Computed values

| Compound | System | Functional | Remark | Result |
|---|---|---|---|---|
| otherwise H-covered Si(001)-2×1 | reaction GeCl3* + H* → GeCl2* + HCl(g) (elimination from an adsorbed fragment; the group's Cl leaves with the other site's H) at the two atoms of one dimer (Si-GeCl3 and Si-H), 2.36 nm² cell | r2SCAN+rVV10 | not checked against measurements; the path's product lies well above the lowest; the saddle may be that of another motion | backward activation energy from the adsorbed product complex 0.02 eV |
| a-Ta2O5 (4.7 OH/nm²) | etch step *Ta + *OH + HF(g) → *Ta-F + H2O(g) (HF turning OH into H2O), at a site with one Ta that starts bonded to O at 1.90, O at 1.90, O at 1.90, O at 2.04, O at 2.09 and O at 2.10 Å, 1.27 nm² cell | r2SCAN+rVV10 | not checked against measurements; a higher saddle may lie on the way; one patch of a glass that a learned potential made; the saddle covers only a later part of the step; the saddle covers only part of the step; the surface is metastable, as it has a lower form | backward barrier from the surface-bound products 0.35 eV |
| otherwise clean GaAs(001)-c(4×4)β | reaction C(CH3)3* → H* + CH2C(CH3)2(g) (β-hydride elimination; the group's β H atom goes to a surface As atom that is two bonds from its site) at the two atoms of one dimer (As-C(CH3)3 and bare As), the dimer is the middle one of its block, 1.28 nm² cell | r2SCAN+rVV10 | not checked against measurements; a higher saddle may lie on the way; other bonds change too; the saddle covers only part of the step | backward barrier from the adsorbed products 0.50 eV |
| chlorinated m-HfO2(-111), Cl areal density 9.2 × 10¹⁴ cm⁻² | ligand transfer Cl* + HI → I* + HCl, which hands I to a top Hf atom (originally bonded to 4 O and 3 Cl), 1.31 nm² cell | rev-vdW-DF2//r2SCAN+rVV10 | r2SCAN+rVV10 missed its lab check on barriers; a far lower form of the product probably exists; a lower path may exist; includes the strain of a crowded layer; the saddle may be that of another motion | backward barrier from the adsorbed product state 0.31 eV |
| bare β-Ga2O3(010) | ligand transfer O* + CCl4 → O-CCl3* + Cl*, which hands Cl to a top Ga atom (originally bonded to 3 O), 1.37 nm² cell | HSE06-D3(BJ)//r2SCAN+rVV10 | not checked against measurements; includes a rearrangement of the surface; its electronic state is in doubt; the path was followed in a higher electronic state; the surface is metastable, as it has a lower form | E_a,rev 2.88 eV |
| ZrO2(-111) (monoclinic phase, bare surface) | etch step *ZrF + HF(g) → *ZrF-F + H (on 1 O), where F is shared with Zr (HF splitting its H-F bond; once the site has reacted with 1 HF), 1.33 nm² cell | ωB97M-V//r2SCAN+rVV10 | not checked against measurements; a higher saddle may lie on the way; the saddle covers only a later part of the step; the saddle covers only part of the step | E_a,rev 0.06 eV |
| C adatom dangling bond above a second-layer C, backed by three Si, near the SiO2/4H-SiC interface on the polar faces | 0.5 Å into the amorphous SiO2 from interface 1, the Si face, (0001), of 4H-SiC against SiO2, total charge +1, reaction: among the atoms of C-H + H on an anion, a step that breaks C-H and C-H and forms C-C, Si-C and H-H | HSE06 | one path at one site in one model; a more direct path may be much lower; the climb out of an intermediate well exceeds this barrier; more than one step, with one saddle converged; this method missed its lab check | activation energy of the reverse reaction 0.94 eV |
| normally bonded Si-Si pair near the interface between SiO2 and the (001) face of Si0.5Ge0.5 constrained to the Si in-plane lattice parameter | 1.6 Å into the Si0.5Ge0.5 from interface 1, total charge 0, reaction: Si-Si + NH3 → Si-NH2 + H-Si | HISS | one path at one site in one model; the bonds that change differ from those named; an end point may not be fully relaxed; not checked against measurements | activation energy of the reverse reaction 1.91 eV |
| bare Ru(0001) | reaction Ru(EtCp)2 → Ru(EtCp)* + EtCp* (dissociative adsorption), 1.01 nm² cell | rev-vdW-DF2//r2SCAN+rVV10 | r2SCAN+rVV10 missed its lab check on barriers; a higher saddle may lie on the way; crowded by its periodic images; the saddle covers only a later part of the step; the saddle covers only part of the step | reverse reaction barrier 1.52 eV |
| (2×1)-reconstructed Ge(100) surface with each dimer atom capped by a single H | etch step (*Ge)GeF3 + HF(g) + NH3(g) → *GeH + GeF4(g) + NH3(g) (HF breaking the last Ge-Ge back bond, with NH3 as the proton's relay; once the site has reacted with 2 HF), 1.28 nm² cell | r2SCAN+rVV10 | this method missed its lab check on barriers; a higher saddle may lie on the way; may include the relief of strain in an etched pit; the saddle covers only part of the step | reverse activation energy from an intermediate 0.53 eV |
| bare α-quartz SiO2(0001), closed by siloxane bridges | reaction SiMe3(NMe2) → SiMe3* + NMe2* (dissociative adsorption), 1.44 nm² cell | r2SCAN+rVV10 | this method missed its lab check on barriers; another bond may react more easily; may be largely strain | reverse reaction barrier 0.08 eV |
| Ge dangling-bond defect (three Si nearest neighbors) near the interface of SiO2 with (001)-oriented relaxed Si0.75Ge0.25 | 0.5 Å into the Si0.75Ge0.25 from interface 2, total charge 0, reaction: Ge• + H2O → Ge-OH + H | HISS | one path at one site in one model; the released atom ends up bonded, not free; an end point may not be fully relaxed; not checked against measurements | activation energy of the reverse reaction 0.87 eV |
| La2O3 (0001) (hexagonal, hydroxylated, 10.0 OH/nm²) | reaction O-Zr(NMe2)3* + H2O → O-Zr(NMe2)2(OH)* + HNMe2 (co-reactant's ligand exchange; following O-H* + Zr(NMe2)4 → O-Zr(NMe2)3* + HNMe2; the grafted Zr is bonded to one O and two OH of the surface), 1.20 nm² cell | HSE06-D3(BJ)//r2SCAN+rVV10 | r2SCAN+rVV10 missed its lab check on barriers; a higher saddle may lie on the way; the saddle covers only a later part of the step; the saddle covers only part of the step | backward barrier from the adsorbed products -0.02 eV |
| Si dangling bond back-bonded to two Si and one O near the HfSiO4/Si(001) interface | 0.7 Å into the Si from interface 1, the upper (001) face of Si against HfSiO4, total charge +1, reaction: Si-H → bare Si + H in a nearby bond | r²SCAN | one path at one site in one model; the same calculation in HSE06 missed its lab check | activation energy of the reverse reaction 0.80 eV |
| fluorinated (110) surface of rutile TiO2 carrying 5.2 F/nm² in terminal positions and 5.2 F/nm² in bridging positions | etch step *TiF + *O + HF(g) + H2O(g) → *TiF-F + *O-H + H2O(g) (HF splitting its H-F bond over TiF and O, with H2O as the proton's relay), 1.15 nm² cell | ωB97M-V//r2SCAN+rVV10 | not checked against measurements; a higher saddle may lie on the way; sensitive to the slab's thickness; the product is barely a minimum; the saddle covers only a later part of the step; the saddle covers only part of the step; the surface is metastable, as it has a lower form | backward barrier from the adsorbed product state 0.06 eV |
| germanium dangling bond with two Si back-bonds and one Ge back-bond near the SiO2/Si0.25Ge0.75(001) interface, Si0.25Ge0.75 relaxed | 1.4 Å into the Si0.25Ge0.75 from interface 1, total charge 0, reaction: Ge• + NH3 → Ge-NH2 + H | RPBE | one path at one site in one model; the released atom ends up bonded, not free; an end point may not be fully relaxed; the products have a lower arrangement; not checked against measurements | activation energy of the reverse reaction 0.55 eV |